First-principles data

triclinic Mg7PtMo16O56(001) surface (space group P1) by DFT (r2SCAN) → γ_surf 0.16 J/m^2
triclinic CaYAlHfO6(-112) surface (space group P-1) by DFT (r2SCAN) → γ_surf 1.45 J/m^2
rhombohedral Ba2PbZrO6(02-21) surface (space group R-3) by DFT (r2SCAN) → γ_surf 1.16 J/m^2
BaSr3Be4F16 (space group P1), (011) surface by DFT (r2SCAN) → γ_surf 0.40 J/m^2